Computed values

compound & symmetry & theory & result \\
\hline
Cs2ZrI4Cl2 & C2/m & r2SCAN + spin-orbit coupling & spin-splitting energy ΔE (VB) 0.00 meV; valence-band spin-splitting coefficient α 0.00 eV Å; spin-splitting energy ΔE (CB) 0.00 meV; CB spin-splitting coefficient α 0.00 eV Å \\
C6H4Br2ClN & P21/c & r2SCAN + spin-orbit coupling & spin-splitting energy ΔE (VB) 0.00 meV; valence-band spin-splitting coefficient α 0.00 eV Å; spin-splitting energy ΔE (CB) 0.00 meV; CB spin-splitting coefficient α 0.00 eV Å \\
trigonal ScTiSbO₆ & P-31c & r2SCAN + spin-orbit coupling & spin-splitting energy ΔE (VB) 0.00 meV; valence-band spin-splitting coefficient α 0.00 eV Å; spin-splitting energy ΔE (CB) 0.00 meV; CB spin-splitting coefficient α 0.00 eV Å \\
rhombohedral stannum indium sulfide & R3m & r2SCAN + spin-orbit coupling & spin-splitting energy ΔE (VB) 1 meV; spin-splitting energy ΔE (CB) 0.00 meV; CB spin-splitting coefficient α 0.07 eV Å \\
hexagonal BiTa₇O₁₉ & P6₃22 & r2SCAN + spin-orbit coupling & spin-splitting energy ΔE (VB) 1 meV; spin-splitting energy ΔE (CB) 67 meV \\
hexagonal Na₂TaNbTe₄ & P-6m2 & r2SCAN + spin-orbit coupling & spin-splitting energy ΔE (VB) 300 meV; spin-splitting energy ΔE (CB) 25 meV \\
tetragonal BaSrCu₂Se₂F₂ & P4mm & r2SCAN + spin-orbit coupling & spin-splitting energy ΔE (VB) 0.00 meV; spin-splitting energy ΔE (CB) 0.00 meV; CB spin-splitting coefficient α 0.07 eV Å \\
triclinic Ba(OH)I·4H₂O & P-1 & r2SCAN + spin-orbit coupling & spin-splitting energy ΔE (VB) 0.00 meV; valence-band spin-splitting coefficient α 0.00 eV Å; spin-splitting energy ΔE (CB) 0.00 meV; CB spin-splitting coefficient α 0.00 eV Å \\
monoclinic RbTlZnBr₄ & P2₁/m & r2SCAN + spin-orbit coupling & spin-splitting energy ΔE (VB) 0.00 meV; valence-band spin-splitting coefficient α 0.00 eV Å; spin-splitting energy ΔE (CB) 0.00 meV; CB spin-splitting coefficient α 0.00 eV Å \\
tetragonal Na₂UF₈ & I4/mmm & r2SCAN + spin-orbit coupling & spin-splitting energy ΔE (VB) 0.00 meV; valence-band spin-splitting coefficient α 0.00 eV Å; spin-splitting energy ΔE (CB) 0.00 meV; CB spin-splitting coefficient α 0.00 eV Å \\
Ba3GeN & C2/m & r2SCAN + spin-orbit coupling & spin-splitting energy ΔE (VB) 0.00 meV; valence-band spin-splitting coefficient α 0.00 eV Å; spin-splitting energy ΔE (CB) 0.00 meV; CB spin-splitting coefficient α 0.00 eV Å \\
cubic Rb₄Mg₃SnCl₁₂ & Im-3m & r2SCAN + spin-orbit coupling & spin-splitting energy ΔE (VB) 0.00 meV; valence-band spin-splitting coefficient α 0.00 eV Å; spin-splitting energy ΔE (CB) 0.00 meV; CB spin-splitting coefficient α 0.00 eV Å \\
monoclinic Sn₄Se₃S & Pm & r2SCAN + spin-orbit coupling & spin-splitting energy ΔE (VB) 15 meV; spin-splitting energy ΔE (CB) 15 meV \\
C16H8Br2N2 & Cc & r2SCAN + spin-orbit coupling & spin-splitting energy ΔE (VB) 8 meV; spin-splitting energy ΔE (CB) 1 meV \\
triclinic lithium hydrogen carbonate & P-1 & r2SCAN + spin-orbit coupling & spin-splitting energy ΔE (VB) 0.00 meV; valence-band spin-splitting coefficient α 0.00 eV Å; spin-splitting energy ΔE (CB) 0.00 meV; CB spin-splitting coefficient α 0.00 eV Å \\
orthorhombic gallium(I) tetrachloroaluminate & Pnna & r2SCAN + spin-orbit coupling & spin-splitting energy ΔE (VB) 0.00 meV; valence-band spin-splitting coefficient α 0.00 eV Å; spin-splitting energy ΔE (CB) 0.00 meV; CB spin-splitting coefficient α 0.00 eV Å \\
Cs2CdH2Br6 & C2/m & r2SCAN + spin-orbit coupling & spin-splitting energy ΔE (VB) 0.00 meV; valence-band spin-splitting coefficient α 0.00 eV Å; spin-splitting energy ΔE (CB) 0.00 meV; CB spin-splitting coefficient α 0.00 eV Å \\
trigonal KYMgCl₆ & P-31c & r2SCAN + spin-orbit coupling & spin-splitting energy ΔE (VB) 0.00 meV; valence-band spin-splitting coefficient α 0.00 eV Å; spin-splitting energy ΔE (CB) 0.00 meV; CB spin-splitting coefficient α 0.00 eV Å \\
orthorhombic Na₄Cr₂O₈·3H₂O & Fdd2 & r2SCAN + spin-orbit coupling & spin-splitting energy ΔE (VB) 0.00 meV; spin-splitting energy ΔE (CB) 0.00 meV \\
calcium carbonate-IIIb & P-1 & r2SCAN + spin-orbit coupling & spin-splitting energy ΔE (VB) 0.00 meV; valence-band spin-splitting coefficient α 0.00 eV Å; spin-splitting energy ΔE (CB) 0.00 meV; CB spin-splitting coefficient α 0.00 eV Å \\
SrCaPb2Br8 & P2/m & r2SCAN + spin-orbit coupling & spin-splitting energy ΔE (VB) 0.00 meV; valence-band spin-splitting coefficient α 0.00 eV Å; spin-splitting energy ΔE (CB) 0.00 meV; CB spin-splitting coefficient α 0.00 eV Å \\
triclinic ZnSnF₄ & P1 & r2SCAN + spin-orbit coupling & spin-splitting energy ΔE (VB) 2 meV; spin-splitting energy ΔE (CB) 17 meV \\
NaBi2SbO6 & R3 & r2SCAN + spin-orbit coupling & spin-splitting energy ΔE (VB) 12 meV; spin-splitting energy ΔE (CB) 380 meV \\
NiSi64 & P-43m & r2SCAN + spin-orbit coupling & spin-splitting energy ΔE (VB) 0.00 meV; spin-splitting energy ΔE (CB) 0.00 meV \\
rhombohedral CoGa(BO₃)₂ & R-3 & r2SCAN + spin-orbit coupling & spin-splitting energy ΔE (VB) 0.00 meV; valence-band spin-splitting coefficient α 0.00 eV Å; spin-splitting energy ΔE (CB) 0.00 meV; CB spin-splitting coefficient α 0.00 eV Å \\
monoclinic C₆H₁₆N₆O₆ & P2₁/c & r2SCAN + spin-orbit coupling & spin-splitting energy ΔE (VB) 0.00 meV; valence-band spin-splitting coefficient α 0.00 eV Å; spin-splitting energy ΔE (CB) 0.00 meV; CB spin-splitting coefficient α 0.00 eV Å \\
tetragonal AgBiOS & P4/nmm & r2SCAN + spin-orbit coupling & spin-splitting energy ΔE (VB) 0.00 meV; valence-band spin-splitting coefficient α 0.00 eV Å; spin-splitting energy ΔE (CB) 0.00 meV; CB spin-splitting coefficient α 0.00 eV Å \\
monoclinic K₂AgYBr₆ & P2₁/c & r2SCAN + spin-orbit coupling & spin-splitting energy ΔE (VB) 0.00 meV; valence-band spin-splitting coefficient α 0.00 eV Å; spin-splitting energy ΔE (CB) 0.00 meV; CB spin-splitting coefficient α 0.00 eV Å \\
C20H22Ag2F12O4S4 & P-1 & r2SCAN + spin-orbit coupling & spin-splitting energy ΔE (VB) 0.00 meV; valence-band spin-splitting coefficient α 0.00 eV Å; spin-splitting energy ΔE (CB) 0.00 meV; CB spin-splitting coefficient α 0.00 eV Å \\
rhombohedral KCu₂AsBr₆ & R-3 & r2SCAN + spin-orbit coupling & spin-splitting energy ΔE (VB) 0.00 meV; valence-band spin-splitting coefficient α 0.00 eV Å; spin-splitting energy ΔE (CB) 0.00 meV; CB spin-splitting coefficient α 0.00 eV Å \\
orthorhombic TlBeScS₃ & Cmcm & r2SCAN + spin-orbit coupling & spin-splitting energy ΔE (VB) 0.00 meV; valence-band spin-splitting coefficient α 0.00 eV Å; spin-splitting energy ΔE (CB) 0.00 meV; CB spin-splitting coefficient α 0.00 eV Å \\
monoclinic Cu₂ZrTeS₂ & C2/m & r2SCAN + spin-orbit coupling & spin-splitting energy ΔE (VB) 0.00 meV; valence-band spin-splitting coefficient α 0.00 eV Å; spin-splitting energy ΔE (CB) 0.00 meV; CB spin-splitting coefficient α 0.00 eV Å \\